Computed values

DFT (PBEsol) gives a (101)-oriented Sc2BiO4Br surface (P4/mmm) (10.8-Å-thick slab) a surface energy of 0.51 J/m2.
MACE-MPA-0 (machine-learned potential) predicts that a (010)-oriented HfO2 surface (P21212) (5.1-Å-thick slab) has a surface energy of 2.10 J/m2.
DFT (PBE) gives the (11-20) surface of K2Ba3Sr3 (R3m) (7.1 Å film) a surface energy of 0.22 J/m2.
DFT (PBEsol) gives the (11-20) surface of CdZnTe2 (P3m1) (4.4 Å film) a surface energy of 0.23 J/m2.
PET-OMAD-S (machine-learned potential) gives the (100) surface of HfZrO4 (Pmmn) (7.1 Å film) a surface energy of 1.14 J/m2.
DFT (PBE) gives a (010)-oriented FeNiB2 surface (Amm2) (8.7-Å-thick slab) a surface energy of 2.85 J/m2.
PBE+D3(BJ) predicts that a (10-10)-oriented KMgSb surface (P63mc) (4.2-Å-thick slab) (remark: doubtful: it includes the strain energy of another functional's geometry) has a surface energy of 0.49 J/m2.
PET-MAD-S 1.6 (machine-learned potential) gives a (100)-oriented SnSiO4 surface (I-4) (8.0-Å-thick slab) a surface energy of 0.43 J/m2.
DFT (PBEsol) gives the (100) surface of ZrS2 (Pca21) (9.6 Å film) a surface energy of 1.08 J/m2.
DFT (PBEsol) predicts that the (100) surface of Ru2CSi (P21) (4.4 Å film) has a surface energy of 1.99 J/m2.
AM05 gives a (110)-oriented B3 MgO surface (6.5-Å-thick slab) (remark: doubtful: it includes the strain energy of another functional's geometry) a surface energy of 1.42 J/m2. Experiment gives MgO (Fm-3m) a surface energy of 1.2 J/m² (experimental).
EAM (force field) predicts that a (110)-oriented L10 NiCu surface (P4/mmm) (14.2-Å-thick slab) has a surface energy of 2.67 J/m2.
DFT (LDA) predicts that a (11-20)-oriented MgCdTe2 surface (P3m1) (9.3-Å-thick slab) (remark: doubtful: it includes the strain energy of another functional's geometry) has a surface energy of 0.38 J/m2.
DFT (PBEsol) predicts that a (110)-oriented c-BAs surface (5.1-Å-thick slab) has a surface energy of 1.71 J/m2.
DFT (LDA) predicts that a (010)-oriented ZrTiSi4 surface (Amm2) (3.6-Å-thick slab) has a surface energy of 2.32 J/m2.
DFT (PBE) gives a (100)-oriented TeSe surface (C2) (11.0-Å-thick slab) a surface energy of 0.35 J/m2.